DFT results

crystal & space group & method & remark & energy of mixing from Hf2CrSi2 and Ti2CrSi2 in the P4/mbm structure [meV/atom] \\
\hline
ordered Hf1.5Ti0.5CrSi2 & Amm2 & HSE06 & doubtful: the cell and its end members may not have kept one structure & 10.66 \\